Computed values

formula & space group & functional & remark & energy relative to the composition-weighted average of Fr$_{2}$RbBiF$_{6}$ and Fr$_{2}$RbBiH$_{6}$ in their Fm-3m forms [meV per atom] \\
\hline
Fr2RbBiH2F4 & I4/mmm & r2SCAN meta-GGA & doubtful: the cell and its end members may not have kept one structure & 28.04 \\